DFT results

- outward diffusion of H at the ferromagnetic Ni(111) surface, 0–2.15 Å → surface step for the most weakly bound of 14.7 H nm⁻² (7/cell), between the most stable sites of each, other adatoms on the surface, no tunneling: r2SCAN+rVV10 + harmonic transition-state theory on rescaled rev-vdW-DF2 geometries and vibrations (remark: not checked against measurements; the saddle leads to a state with another adatom moved) log10 of the rate constant in s⁻¹ (200 °C) 10.5, log10 of the rate constant in s⁻¹ (300 °C) 11.0, log10 of the rate constant in s⁻¹ (400 °C) 11.3
- hydrogenated amorphous SiCN with 21 atomic percent hydrogen (simulated as Si46N32C26H28), reaction Si-H + H2 → Si-H + H2 of one molecule with one Si-H bond, at a 1.49 Å scissile bond chosen as representative, where the attacked silicon has 1 H, 2 N and 1 C ligands and the leaving hydrogen binds 1 Si: transition-state theory on r2SCAN+rVV10 (remark: not checked against measurements; the glass is a bond-switching model; other bonds change too; this glass's gap and easiest reactions may be those of defects; may be several orders of magnitude too high; no tunnelling or back reaction) log10 of the rate constant in s⁻¹ (once the molecule is beside the bond, 25 °C) -35.0, log10 of the rate per bond in s⁻¹ (in equilibrium with the gas at 1 bar, 25 °C) -36.1
- outward diffusion of O at the Ti(0001) surface, 1.9 O atoms/nm², from its most stable site up to 2.15 Å deep to that on the surface: BEEF-vdW + harmonic transition-state theory on rescaled rev-vdW-DF2 geometries and vibrations (remark: the same calculation in rev-vdW-DF2 missed its lab check; magnetic, but relaxed without spin) log10 of the rate constant in s⁻¹ (200 °C) 5.2, log10 of the rate constant in s⁻¹ (300 °C) 6.6, log10 of the rate constant in s⁻¹ (400 °C) 7.6
- amorphous TeO2, reaction Te-O + H2O → Te-OH + H-O of one molecule with one Te-O bond, at one 1.86 Å bond picked as typical, with the attacked Te bonded to 4 O, and the leaving O to 2 Te at an angle of 156° to the bond: transition-state theory on r2SCAN+rVV10 (remark: not checked against measurements; a learned potential made the glass; other bonds change too; may be several orders of magnitude too high; no tunnelling or back reaction) log10 of the rate constant in s⁻¹ (once the molecule is beside the bond, 25 °C) -15.6, log10 of the rate per bond in s⁻¹ (in equilibrium with the gas at 1 bar, 25 °C) -17.7
- amorphous SiOCN network in which 11% of the atoms are hydrogen (simulation cell Si40O40N18C10H14), reaction Si-N + HBr → Si-Br + H-N of one molecule with one Si-N bond, at one Si–N bond (1.69 Å) chosen for its low-lying transition state, where the attacked Si has 2 O and 2 N neighbors and the leaving N has 1 H and 2 Si, at 117° and 135° to the bond: transition-state theory on r2SCAN+rVV10 (remark: not checked against measurements; the glass is a bond-switching model; may be several orders of magnitude too high; the highest of 2 saddles; the attacked bond doesn't fully break; no tunnelling or back reaction) log10 of the rate constant in s⁻¹ (once the molecule is beside the bond, 25 °C) 1.2, log10 of the rate per bond in s⁻¹ (in equilibrium with the gas at 1 bar, 25 °C) 1.0
- inward diffusion of F at the Al-terminated θ-CuAl2(001) surface, 1.4 F atoms/nm², from its most stable site up to 2.15 Å deep to that 2.15 to 5 Å deep: rev-vdW-DF2 + harmonic transition-state theory (remark: not checked against measurements) log10 of the rate constant in s⁻¹ (200 °C) 7.3, log10 of the rate constant in s⁻¹ (300 °C) 8.3, log10 of the rate constant in s⁻¹ (400 °C) 8.9
- outward diffusive transport of N at the mixed Al–Ru termination of RuAl(110), 5.3 N/nm² adlayer (4 per cell), initial state: weakest-bound atom at its most stable site up to 2.15 Å deep, final state: at its most stable surface site, others adsorbed throughout: BEEF-vdW + harmonic transition-state theory on rescaled rev-vdW-DF2 geometries and vibrations (remark: not checked against measurements) log10 of the rate constant in s⁻¹ (200 °C) 9.1, log10 of the rate constant in s⁻¹ (300 °C) 9.8, log10 of the rate constant in s⁻¹ (400 °C) 10.3
- P penetration into Ru(10-10), P coverage 1.4 nm⁻², inward, lowest-energy surface site → lowest-energy site at 2.15–4.3 Å depth: rev-vdW-DF2 + harmonic transition-state theory (remark: not checked against measurements; the saddle leads to a state with a displaced host atom) log10 of the rate constant in s⁻¹ (200 °C) -47.8, log10 of the rate constant in s⁻¹ (300 °C) -37.2, log10 of the rate constant in s⁻¹ (400 °C) -29.8